Simulation summary

Calculations on orthorhombic SrCoF₄ [Ama2] with r2SCAN+U yield a cell volume per atom of 14.2 Å³ per atom. Calculations on tetragonal La₂Pd₄GaGe₃ [P4̄m2] with DFT (r2SCAN) yield a CIELAB lightness L* of 76, a redness (a*) of 1, a b* value of 11 and a metric chroma C*ab of 11. With DFT (r2SCAN), we obtain for orthorhombic Ti₃CP [Cmcm] a reflectivity at 450 nm of 44 %, a reflectivity at 550 nm of 49 %, a reflectivity at 633 nm of 52 % and a reflectivity at 650 nm of 53 %. Calculations on Hf3Zr4P8 [C2/m] with DFT (r2SCAN) yield an ε2 at 3 eV excluding the intraband (Drude) term of 9.3 and an ε2 at 5 eV excluding the intraband (Drude) term of 11.